Computed values

Task: estimate the vdW-DF-cx result for tetragonal Zr₄CoNi₃Ge₄ in I-42m.
Answer: electronic DOS in a window of about ±0.4 eV centered on the Fermi energy 0.716 states/eV per atom

Experimentally, unstrained Mn4N (Pm-3m) has a saturation moment per atom of 0.24 μB (net moment per unit cell of Mn4N).
Q: What does PBEsol give for Mn4N in Pm-3m (-1.6% uniaxial strain along [111]) (remark: doubtful)?
A: The magnetic moment is 0.31 Bohr magnetons per atom.

Task: estimate the HISS result for rhombohedral CaCrF₆ in R-3 (remark: doubtful: it relaxed to a cell whose proportions differ from the given one's by over 8%).
Answer: calculated E_gap 4.57 eV

Q: What does PBEsol give for Sc2LiAgSe4 in Ima2?
A: The effective mass of electrons is 0.63 m0.

Task: estimate the mBEEF result for cubic IrAg₇ in Fm-3m.
Answer: formation energy from the elements 0.21 eV atom⁻¹

Task: estimate the HSE06 result for tetragonal URhGa₅ in P4/mmm (+2.4% strain applied along the [100] axis).
Answer: calculated E_gap 0.00 eV

Task: estimate the PBEsol result for trigonal Ga₄NP₂As in P3m1 (same cell size and shape as Al₄NP₂As).
Answer: electronic DOS in a window of about ±0.2 eV centered on the Fermi energy 0.063 states/eV per atom

Task: estimate the LDA result for trigonal CaCu₂AsSb in P3m1.
Answer: calculated E_gap 0.00 eV

Q: What does MACE-MPA-0 (machine-learned potential) give for cubic DyCu₂Pb in Fm-3m?
A: The Hill shear modulus is 21.89 GPa, the modulus of elasticity (Hill average) is 59.42 GPa, the second-order elastic constant C11 is 97.56 GPa, the second-order elastic constant C12 is 55.06 GPa, the second-order elastic constant C44 is 22.33 GPa and the νH is 0.357.

Task: estimate the rev-vdW-DF2 result for Ag2SnCl6 in R-3 (-2% biaxial strain in the (0001) plane).
Answer: calculated E_gap 1.56 eV

Task: estimate the PBEsol result for cubic CsPbBr3 in Pm-3m (-4.5% uniaxial strain along [001], other dimensions held).
Answer: mean distance to the closest neighbouring atom 3.105 angstrom, distance from cesium to the closest atom in its first coordination shell 4.056 angstrom and maximum first-shell Cs–neighbour separation r_max 4.148 angstrom

Experiment gives FeSe (P63/mmc) a density of 6.7 g/cm³ (hexagonal, 298 K) and a = 3.64, c = 5.97 Å (NiAs type).
Q: What does PBEsol give for hexagonal FeSe in P6₃/mmc?
A: The D_calc is 7.552 g/cm3, the mean distance to the closest neighbouring atom is 2.469 angstrom, the a-axis length is 3.733 angstrom, the length of lattice vector c is 4.913 angstrom and the avg. NN distance at the Fe site (6 neighbors) is 2.473 angstrom.

Q: What does PET-OMat-S (machine-learned potential) give for trigonal Ni₂AuCuSn₄ in P-3m1?
A: The minimum optical phonon frequency ω_min at the Γ point (imaginary modes negative) is 63.16 cm⁻¹.

Task: estimate the LDA result for tetragonal Co₃Ni in I4/mmm.
Answer: electronic DOS in a window of about ±0.2 eV centered on the Fermi energy 1.079 states/eV per atom, near-EF spin polarization -66.06 % and largest local spin magnetic moment μ_spin 1.598 μB

Q: What does HSE06+BSE give for monoclinic Ba₂LaTaO₆ in C2/m (remark: doubtful)?
A: The binding energy of the lowest zero-momentum exciton is 0.605 eV and the refractive index n at 589 nm with electron-hole interaction is 2.187.

Q: What does LDA give for cubic KIn₆ in Pm-3m?
A: The formation energy from the elements is 0.21 eV atom⁻¹.